DFT results

Calculations on the reaction SiH2(g) → SiH2* (addition to dangling bonds; the Si atom bridges the two sites) at two neighbouring atoms of a step's edge (bare Si and bare Si) on Si(001)-(2×1):H surface with SB steps of the nonrebonded type, bare only at the reaction site (4.73 nm² cell) with HSE06-D3(BJ)//r2SCAN+rVV10 (remark: not checked against measurements; a structure isn't fully relaxed; its electronic state is in doubt; one of the step's bonds has already formed) yield a reactant adsorption energy (negative if bound) of -2.82 eV.
Calculations on Cl adsorbed on clean Ge(100)-p(2×2) with tilted dimers, 1.6 atoms/nm² (1.28 nm² cell) with r2SCAN+rVV10 yield an initial mean Bader charge of surface Ge later bonded to 1 added Cl of 0.07 e, a mean atoms-in-molecules (AIM) Bader charge after the modification for surface Ge having 1 added Cl in its coordination shell of 0.47 e, a mean Ge–Ge back-bond length before modification, for back bonds that stay intact, surface Ge bonded to 1 of the added Cl of 2.500 Å and a ⟨d(Ge–Ge)⟩ of the intact back bonds after modification for surface Ge bonded to 1 of the added Cl atoms of 2.482 Å.
With r2SCAN+rVV10, we obtain for the reaction MoF6 → MoF5* + F* on bare Cu(100) (1.01 nm² cell) a dTS(Mo–F) of the bond cleaved in the reaction of 2.25 Å, a lower limit on the imaginary-mode wavenumber at the TS of 57 cm⁻¹ and a zero-point energy correction to the transition-state energy relative to the separated reactants of -0.05 eV.
Calculations on one Xe atom in hydrogenated amorphous silicon carbonitride (SiCN:H) with 21% H (modelled as Si46N32C26H28) (at one cell's lowest site, centred 2.35 Å from the nearest atom of the undisturbed glass, closest contact Xe to H 2.47 Å, at rest) with r2SCAN+rVV10 (remark: the glass is a bond-switching model; bonds of the glass change; counted from a lower form of the glass) yield a rigid-host harmonic ω_max of the guest of 90 cm⁻¹, a harmonic wavenumber ν̃ of the 2nd highest guest mode in a rigid glass matrix of 50 cm⁻¹ and a 3rd highest harmonic frequency of the guest (host atoms fixed) of 40 cm⁻¹.
Calculations on a Si dangling bond (backed by three Si, a model of the Pb1 centre) with added SH near the interface of Si4O5N2/Si(001) interface (1.1 Å into the Si from interface 2) with HSE06 (remark: one site in one model; the site was built around H, so may be tight; a lower structure may be missing; not checked against measurements) yield an E_bind (>0 = bound) relative to free SH•, charge +1 before and after of 1.07 eV, an E_bind (>0 = bound) relative to free SH•, charge 0 before and after of 1.43 eV, a binding energy (positive if bound) relative to a free SH radical (Fermi level at the VBM of Si) of 1.30 eV, a binding energy (positive if bound) relative to a free SH radical (Fermi level at mid-gap of Si) of 1.43 eV and a binding energy (positive if bound) relative to a free SH radical (Fermi level at the CBM of Si) of 1.43 eV.
With B2GP-PLYP-D3(BJ)//ωB97X-D3(BJ), we obtain for the gas-phase dissociative electron attachment e⁻ + ZrCl3(NEtMe) → ZrCl2(NEtMe)⁻ + Cl (remark: not checked against measurements) a thermodynamic threshold (T = 0 K) of 4.31 eV.
With r2SCAN, we obtain for an O atom (neighbours In at 2.09 Å (which has 4 O), In at 2.13 Å (4 O), Zn at 2.15 Å (4 O), Zn at 2.16 Å (4 O); 2.55 Å from the defect) at an O vacancy (charge +1; the missing O was bonded to 2 In and 1 Ga; nearest metals Ga at 1.7 Å, In at 2.0 Å, In at 2.3 Å, Ga at 3.3 Å and Zn at 3.8 Å) in amorphous InGaZnO4 of low density (4.75 g/cm³) (remark: not checked against measurements; a learned potential made the glass; this form is never the stable one in HSE06) a ¹⁷O isotropic hyperfine coupling constant of -46.8 MHz, a ¹⁷O hyperfine coupling Axx (smallest-magnitude principal value) of -34.8 MHz, an intermediate-magnitude ¹⁷O A-tensor principal component of -35.3 MHz and a principal value of A(¹⁷O) with the largest magnitude of -70.3 MHz.
Calculations on a Ga atom (bonded to 4 O; 3.17 Å from the defect) at an O vacancy (charge +2; the missing O was bonded to 2 Ga and 1 Zn; nearest metals Zn at 2.6 Å, Ga at 2.9 Å, Ga at 3.0 Å, Ga at 3.1 Å and Ga at 3.2 Å) in amorphous Ga-Zn oxide (Ga:Zn = 2:1) with HSE06 on r2SCAN geometries (remark: such values missed their lab check; a learned potential made the glass) yield a ⁷¹Ga quadrupole coupling constant (C_Q) of 15.0 MHz.